Simulation summary

Ca4(CN2)N2 (Pnma); r2SCAN; mean Bader charge on calcium atoms 1.44 e; mean Bader charge on carbon atoms 1.60 e; mean Bader charge on nitrogen atoms -1.83 e
Cs2S3 (Cmc21); r2SCAN+rVV10; mean Bader charge on cesium atoms 0.80 e; mean Bader charge on sulfur atoms -0.53 e
Mg$_{3}$CrN$_{4}$ (Pmn2$_{1}$); r2SCAN; mean Bader charge on magnesium atoms 1.70 e; mean Bader charge on chromium atoms 1.87 e; mean Bader charge on nitrogen atoms -1.75 e
KSrIrH$_{6}$ (F$\bar{4}$3m); r2SCAN; mean Bader charge on potassium atoms 0.79 e; mean Bader charge on strontium atoms 1.58 e; mean Bader charge on iridium atoms 0.03 e; mean Bader charge on hydrogen atoms -0.40 e